Calculated properties

1. wurtzite aluminum nitride (P6$_{3}$mc), magnesium at the aluminum position paired with hafnium at the aluminum position, lowest formation energy configuration for each q: HSE06 (remark: not checked against measurements) minimum eigenvalue of the elastic dipole tensor P(q = +1), electron chemical potential at the VBM (positive for a defect that expands the host) 15.6 eV, middle principal elastic dipole moment at charge +1, Fermi level at VBM (sign convention: positive expands the crystal) 18.2 eV, highest principal component of the elastic dipole tensor, P$_{max}$ (charge state +1, Fermi level at the valence band maximum, positive for expansion of the host) 18.4 eV
2. periclase (magnesium oxide), zirconium at the magnesium position, charge +1, spin 1/2, about D4h symmetry, nucleus: Zr with 6 O at 2.10 to 2.18 Å, part of the defect and with the most spin: HSE06 (remark: hardly checked against measurements for such a metal; much of the isotropic part may be the PAW potential's error; the isotropic part is numerically unsure by about 3 MHz; the orbital term is left out, and may be large; the isotropic part lacks core polarization) smallest-magnitude principal value of the ⁹¹Zr hyperfine tensor 107 MHz, ⁹¹Zr hyperfine interaction tensor eigenvalue of second-largest magnitude 107 MHz, ⁹¹Zr hyperfine interaction tensor eigenvalue of greatest magnitude 183 MHz
3. MgZnO$_{2}$ (Pmc2$_{1}$), boron at the zinc position, chemically ordered alloy: HSE06 (remark: this method missed its lab check) most positive stable charge state 1 e, minimum stable charge q$_{min}$ 0.00 e
4. cubic zinc-blende AlN with 25% of the cations substituted by Mg and 25% by Sn, σ = 0, single SQS configuration, Al$_{24}$Mg$_{12}$Sn$_{12}$N$_{48}$: LDA (remark: the same calculation in HSE06 missed its lab check) calculated bandgap (counting any defect levels) 1.05 eV